Simulation summary

crystal; symmetry; system; theory; remark; result
amorphous TiO2 with 4.1 OH per nm²; -; "HfCl4 adsorbed on a full inhibitor layer of ethanol (bound by EtOH + OH* → C2H5O* + H2O; 4.1 per nm²), 1.46 nm² cell"; transition-state theory on rev-vdW-DF2//r²SCAN+rVV10; "not checked against measurements; one patch of a glass that a learned potential made; with estimated vibrations"; "Arrhenius desorption activation energy of the intact molecule at 250 °C 1.45 eV; decadic logarithm of the molecular desorption rate constant in s⁻¹ at 150 °C 1.2; decadic logarithm of the molecular desorption rate constant in s⁻¹ at 250 °C 4.6; decadic logarithm of the molecular desorption rate constant in s⁻¹ at 350 °C 6.8"
gaseous Co2Sn2(Me)6(C2)(CO)6 (C2 has SMILES [C-]#[C-]); -; from the crystal with space group P-1, 2 formula units per primitive cell; rev-vdW-DF2; -; "μ 4.52 D; average Co–C bond length 1.866 Å; average Sn–C bond length 2.157 Å; mean bridged Co-Co distance 2.479 Å"
amorphous InGaZnO4 (cooled at 270 K/ps); -; "O atom (bonded to 1 In, 2 Ga and 1 Zn; 2.87 Å from the defect) at an O vacancy holding two H (charge +2; as one H on metal and a hydroxyl; the missing O was bonded to 1 In, 1 Ga and 2 Zn; nearest metals Ga at 1.8 Å, In at 2.1 Å, Zn at 2.4 Å, Zn at 2.5 Å and In at 3.5 Å)"; LAK on r²SCAN geometries; "such values missed their lab check; a learned potential made the glass"; nuclear quadrupole coupling constant C_Q of ¹⁷O -1.70 MHz
gaseous SnCl3(OEt); -; name: trichloro(ethoxo)tin; r²SCAN-D4//ωB97X-D3(BJ); not checked against measurements; "vertical ionisation energy (VIE) 10.23 eV; vertical electron affinity 0.92 eV; adiabatic EA 2.35 eV; vertical electron detachment energy of the anion 3.44 eV"
Re; P63/mmc; Ni migration by the vacancy mechanism, on Re's site, paired with a vacancy of Re; r2SCAN meta-GGA; -; "net Bader charge of the Ni atom in the transition state -0.05 e; magnetic moment of Ni at the transition state 0.0 μB; relaxation volume at the saddle point -5.6 Å³; minimum Ni-Re distance at the transition state 2.38 Å"
multilayer MoS2 (layers: 5, stacking: AbA BcB AbA BaB AbA); -; stacking notation starts at the bottom, capitals mark anions; rev-vdW-DF2; not checked against measurements; "in-plane lattice constant held at the single-layer value 3.163 Å; interlayer binding energy per interface 22.72 meV Å⁻²; out-of-plane potential difference (top minus bottom, in vacuum) -0.1 mV; 2D electric polarization along the upward surface normal -0.001 pC/m"
gas-phase dissociative electron attachment e⁻ + ZrCp(NH2)3 → ZrCp(NH2)2 + NH2⁻; -; -; PBE0-D3(BJ)//ωB97X-D3(BJ); not checked against measurements; thermodynamic threshold energy at 0 K 3.35 eV
hydroxylated α-quartz SiO2(0001) (9.7 geminal silanols/nm²); -; ordered monolayer of the aminosilane C16H21NSi (O-H* + R-SiMe2(NMe2) → O-SiMe2R* + HNMe2, R = biphenyl-4-yl), 2-molecule cell, 3.25 molecules/nm²; optB88-vdW on rev-vdW-DF2 geometries; "this kind of calculation missed its lab check; such changes were mostly too negative"; coating-induced work function change Δφ from the vacuum level shift under flat-band conditions -1.58 eV
amorphous In-Ga-Zn oxide (In:Ga:Zn = 1:3:2); -; O atom (bonded to 1 Ga and 2 Zn at 1.81 to 1.88 Å), defect-free, quenched sample 4; r²SCAN with semicore states; "such values missed their lab check; a learned potential made the glass"; nuclear quadrupole coupling constant C_Q of ¹⁷O 4.98 MHz
reaction Rh(acac)(CO)2* + H* → Rh(CO)2* + Hacac* on Si-terminated MnP-type RhSi(011) (axes b < a < c); -; Hacac: acetylacetone (enol), acac: acetylacetonate; r²SCAN+rVV10//rev-vdW-DF2; this method puts whole depositions too far uphill; energy of reaction with all species adsorbed separately -0.35 eV
NiAl; Pm-3m; step running along the [1-11] direction on the (110) facet, non-reconstructed (6 5 -1) vicinal slab, 1 ML step height, 12.9 Å terrace width; r²SCAN+rVV10 on rescaled PBEsol geometries; such dipoles came out smaller than the few measured ones; step dipole moment per repeat unit (positive when it reduces the work function) 0.276 D
amorphous Si3N4 with 4.3 NH2 and 4.3 NH per 100 Å² of surface; -; reaction N-H* + BCl3 → N-BCl2* + HCl, 1.16 nm² surface unit cell, gas-phase pressure of 10 Pa; transition-state theory on rev-vdW-DF2//r²SCAN+rVV10; "this method missed its lab check on sticking probabilities; includes a surface proton's move; its edge-sharing tetrahedra may be unusually reactive; one patch of a glass that a learned potential made; the adsorbed by-product has given its proton to another atom; the slab has a lower form"; "common logarithm of the net per-site reaction rate in s⁻¹ at 150 °C, competition from other reactions ignored 3.8; common logarithm of the net per-site reaction rate in s⁻¹ at 250 °C, competition from other reactions ignored 4.3; common logarithm of the net per-site reaction rate in s⁻¹ at 350 °C, competition from other reactions ignored 4.3; common logarithm of the net per-site reaction rate in s⁻¹ at 450 °C, competition from other reactions ignored 4.3"
gaseous Ru(PH3); -; name: (phosphine)ruthenium; ωB97M-V//ωB97X-D3(BJ); "not checked against measurements; a species has a lower, rearranged form"; "vertical ionisation energy (VIE) 6.50 eV; adiabatic IE 6.25 eV"
extra antimony atom in CH2-bridged organosilicate glass (SiCOH) with a CH2 bridge fraction of 0.25; -; q = +2, average of the lowest-energy sites of the cells; r2SCAN meta-GGA; the glass is a bond-switching model; "Bader partial charge of antimony 1.31 e; spin moment of the whole cell (N↑ − N↓) 1 μB"
gas-phase ligand exchange between TiBr4 and SiH2Cl2 to form TiBr3Cl and SiH2BrCl; -; -; ωB97M-V//ωB97X-D3(BJ); not checked against measurements; "ΔH_r(T = 298 K) 4.6 kJ mol⁻¹; Gibbs free energy of reaction at 100 °C and 1 bar -3.3 kJ mol⁻¹; Gibbs free energy of reaction at 200 °C and 1 bar -5.7 kJ mol⁻¹; Gibbs free energy of reaction at 300 °C and 1 bar -8.2 kJ mol⁻¹; Gibbs free energy of reaction at 400 °C and 1 bar -10.6 kJ mol⁻¹"
polar o-phase (Pca21) HfO2 (001) film with 6 layers of metal ions and vacuum on both sides; -; polar axis: c, biaxial strain: +3%, adsorbates per 28 Å² cell: 1 OH⁻ (positive face) + 1 H⁺ (negative face); r²SCAN+rVV10; not checked against measurements; "interplanar spacing of cation planes 1 and 2, indexed from the surface the polarization points toward 2.336 Å; interplanar spacing of cation planes 2 and 3, indexed from the surface the polarization points toward 2.441 Å; interplanar spacing of cation planes 3 and 4, indexed from the surface the polarization points toward 2.446 Å; interplanar spacing of cation planes 4 and 5, indexed from the surface the polarization points toward 2.507 Å; interplanar spacing of cation planes 5 and 6, indexed from the surface the polarization points toward 2.419 Å"
(2×1)-reconstructed Si(100) surface with each dimer atom capped by one H; -; "Si atom (in Cl3Si; bonded to 3 Cl, and to Si of the surface) of the adsorbed product of the step Si-H* + SiCl4 → Si-SiCl3* + HCl, surface coverage 0.85 nm⁻²"; r²SCAN ΔSCF on r²SCAN+rVV10 geometries; "its lab check passed, but had no case like this; the product may have lower forms"; "Si 2p3/2 binding energy (referenced to the vacuum level of the adsorbate-free surface, calibrated to one measured line) 107.01 eV; Si 2p3/2 core-level shift with respect to the substrate line 3.16 eV; Si 2p3/2 BE shift from the substrate line (initial-state part only) 2.21 eV; Si 2p3/2 final-state shift vs. the substrate line 0.95 eV"
the aqueous cleavage of the Si-N bond of Si(SiH3)(NH2)2-NHSiH3 (a cluster model of silicon-rich nitride) by HF2⁻; -; 3 further explicit waters, etchant at 1 mol/L, an alternative to the lowest path found, associative path; r²SCAN-D4/SMD//B3LYP-D4; "this method missed its lab check; ωB97M-V's Si-N barriers are far below those from measured etch rates"; overall free-energy barrier ΔG‡ (25 °C, largest climb from the reactants or any earlier minimum) 78.0 kJ mol⁻¹
bare TiN(100) surface; -; "F atom (bonded to Ti of the surface; one of 2 alike) of reacted octafluorocyclobutane (split into C4F6 (on Ti) and 2 × F (on Ti)), surface coverage 0.86 nm⁻²"; r²SCAN+rVV10; other products may be lower; "length of the F-Ti bond to the substrate 1.83 Å; perpendicular height above the outermost heavy atom of the adsorbate-free substrate 1.9 Å"
the aqueous cleavage of the Si-O bond of Si(CH3)(OH)2-OSiH3 (a cluster model of a low-k organosilicate) by HCl; -; 3 further explicit waters, etchant at 1 mol/L, its parts already together, associative path; LC-ωPBE-D3(BJ)/SMD//B3LYP-D4; "this method missed its lab check; the change with temperature is unreliable"; log10 of the per-bond transition state theory rate in s⁻¹ at 80 °C with 1 M preformed etchant complex -0.9
C at an asymmetric GB (misorientation angle 70°, planes (10 -6 -4 1)/(8 -6 -2 -9)) in Ru (hcp); -; lowest arrangement found, 3.97 solute atoms per nm²; r2SCAN meta-GGA; the solute changed the boundary's structure; "nearest-neighbor C-Ru distance (shortest) 1.99 Å; ⟨q_Bader⟩ of solute C -0.82 e; average volume of Voronoi cells centered on C solute atoms 10.1 Å³"
the hcp Ru(0001) / 7 atomic planes of N-terminated rock-salt TiN(111) / fcc Rh(111) junction; -; listed from the bottom up, matched at 9:7:9 surface cells, strained by up to 1.4%, each crystal's close-packed rows turned from the last one's by 19° then 19°; r2SCAN meta-GGA; an idealized interface; "σ_Bader(Ru, bottom) 4.6 e/nm²; net sheet charge density of the TiN (Bader partitioning) -7.9 e/nm²; areal Bader charge density of the top Rh 3.3 e/nm²"
baddeleyite (ZrO2); -; Mg-on-Zr substitution, lowest-energy structure taken separately for each charge; HSE06 hybrid DFT; not checked against measurements; "V_rel (q = 0) -1.0 Å³; rate of change of formation energy with (001) in-plane biaxial tensile strain at charge 0 29 meV/%; slope of defect formation energy vs. axial tensile strain, uniaxial stress in the [100] direction, q = 0 -28 meV/%"
reaction RhOI2(g) + e⁻ → RhOI⁻(g) + I(g); -; -; PBE0-D3(BJ)//ωB97X-D3(BJ); not checked against measurements; thermodynamic threshold energy at 0 K -0.89 eV
In-Zn-O in the amorphous phase (In:Zn at. ratio 1:5); -; "O atom (bonded to 1 In and 3 Zn; 2.60 Å from the defect) at interstitial H (charge -1; as a hydroxyl; nearest metals Zn at 2.3 Å, Zn at 2.3 Å, In at 2.5 Å, Zn at 2.6 Å and Zn at 2.6 Å)"; r2SCAN meta-GGA; "such values missed their lab check; a learned potential made the glass; it may ionize in a larger cell; metals trap two of the electrons, and in HSE06 such forms are almost never as stable as charge +1; includes a lasting rearrangement of the glass; the sign means little, as η is near 1"; "nuclear quadrupole coupling constant C_Q of ¹⁷O -2.71 MHz; asymmetry η_Q of the quadrupole coupling tensor 0.92"
CaZn5; P6/mmm; (10-10) single crystal, in-plane transport perpendicular to [0001], fully diffuse surface scattering (p = 0); r²SCAN + a Boltzmann size-effect model; "not checked against measurements; its bulk resistivity comes from a calculation that missed its lab check"; "295 K resistivity of a 5 nm-thick film 22.5 uOhm cm; 295 K resistivity of a 10 nm-thick film 18.8 uOhm cm; 295 K resistivity of a 20 nm-thick film 16.6 uOhm cm"
In-Ga-O in the amorphous phase (In:Ga at. ratio 1:2); -; "O atom (bonded to 3 Ga; 2.69 Å from the defect) at an O vacancy holding one H (charge +1; as H on metal; the missing O was bonded to 2 In and 1 Ga; nearest metals Ga at 1.9 Å, In at 2.2 Å, In at 2.4 Å, Ga at 3.0 Å and Ga at 3.4 Å)"; r2SCAN meta-GGA; "such values missed their lab check; a learned potential made the glass"; "nuclear quadrupole coupling constant C_Q of ¹⁷O 6.34 MHz; asymmetry η_Q of the quadrupole coupling tensor 0.15"
individual Mo atom on the (100) surface of Pd; -; -; transition-state theory on r²SCAN+rVV10 with PBEsol's prefactor; "this method missed its lab check on barriers; the adatom is metastable, as it's lower once it enters or rearranges the surface; functionals disagree on its spin; the slab's magnetism may be an artefact; the prefactor is assumed, and may be tenfold off"; "single-path rate of place exchange between adatom and surface atom at 25 °C 7.1e+09 s⁻¹; single-path rate of place exchange between adatom and surface atom at 100 °C 2.7e+10 s⁻¹; single-path rate of place exchange between adatom and surface atom at 250 °C 1.2e+11 s⁻¹"
bare RuAl(110) surface; -; "surface Ru atom (bonded to 6 Al and 4 Ru, and to C of the adsorbate; 0.1 Å above the adsorbate-free surface's top heavy atom) beside intact adsorbed CO, surface coverage 1.00 nm⁻²"; PBEsol ΔSCF on r²SCAN+rVV10 geometries; its lab check passed, but had no case like this; Ru 3d5/2 core-level shift with respect to the substrate line 0.52 eV
gaseous NbF4(NCO)⁺; -; doublet, cation of: tetrafluoro(isocyanato)niobium; ωB97X-D3(BJ); -; "distance from the niobium centre to a ligand fluorine atom 1.800 Å; niobium–nitrogen distance 2.312 Å; θ_min(F–Nb–F) 98 degrees; largest F–Nb–F bond angle 120 degrees; F-Nb-N bond angle (min.) 79 degrees; largest angle subtended at Nb by F and N 176 degrees"
the gas-phase dissociative electron attachment e⁻ + TaCl2 → TaCl⁻ + Cl; -; -; CCSD(T)//ωB97X-D3(BJ); "not checked against measurements; includes a large, rough spin-orbit shift; a ground state's spin is unsure"; thermodynamic threshold energy at 0 K 3.86 eV
gas-phase abstraction from Nb(CH3O)5 by atomic hydrogen to form Nb(CH3O)4(HCHO) and H2; -; -; transition-state theory with Eckart tunneling on r²SCAN-D4//ωB97X-D3(BJ); not checked against measurements; "decadic logarithm of the reaction rate constant in cm³ per molecule per second at 100 °C in the high-pressure limit -10.2; decadic logarithm of the reaction rate constant in cm³ per molecule per second at 200 °C in the high-pressure limit -10.3; decadic logarithm of the reaction rate constant in cm³ per molecule per second at 300 °C in the high-pressure limit -10.4; decadic logarithm of the reaction rate constant in cm³ per molecule per second at 400 °C in the high-pressure limit -10.4"